{"compound": "HfZr₄TiN₆", "space_group": "Pm", "system": "neutral V_N defect (next to 2 Hf, 1 Ti and 3 Zr), 24-atom simulation cell, with respect to the elemental phases", "method": "PET-MAD-S 1.6 (machine-learned potential)", "formation energy [eV]": 3.13}
{"compound": "RuPd₃Si₃Ge", "space_group": "Pm", "method": "r2SCAN meta-GGA", "volume [Å³/atom]": 14.7}
{"compound": "(010) Cu₂HgGeSTe₃ surface", "space_group": "Cm", "system": "film thickness 8.5 Å", "method": "GGA-PBEsol", "ionization energy [eV]": 4.86}
{"compound": "Bi2Sn3As6", "space_group": "Cm", "system": "Al substituting for Sn (site 3 of 3), 1 in 9", "method": "PET-OMat-S (machine-learned potential)", "substitution energy [eV]": 0.09}
{"compound": "CdHg₂S₃", "space_group": "Cmc2₁", "method": "GGA-PBEsol", "remark": "without LO-TO splitting", "highest zone-center phonon frequency [cm-1]": 291}
{"compound": "NaCa₃RuO₆", "space_group": "R-3c", "system": "Mn_Ru defect, on 1 of 4 sublattice sites", "method": "HSE06 hybrid DFT", "remark": "not the ground state", "computed widest gap near the Fermi level [eV]": 1.225, "computed gap between filled and empty levels [eV]": 0.247, "net spin moment of the cell [μB]": 11, "largest spin moment on one atom [μB]": 2.960}
{"compound": "MgY₂Ga₂", "space_group": "P4/mbm", "method": "DFT-LDA", "computed band gap [eV]": 0.00}
{"compound": "ordered Ge₀.₅Sn₁.₅SiC", "space_group": "P1", "method": "PET-MAD-S 1.6 (machine-learned potential)", "volume [Å³/atom]": 19.3}